Calculated properties

r2SCAN gives interstitial H in non-crystalline In-Sn oxide of metal ratio In:Sn = 9:1 (in charge state -1, bonded as H–O(In)2 with O–In distances 2.14, 2.21 Å, next O 1.96 Å from H) (remark: a learned potential made the glass; this method's wavenumbers just missed their lab check) a harmonic O–H stretch wavenumber of 3587 cm-1, a d(O–H) of 0.972 angstrom and a QTAIM charge of H of 0.60 e.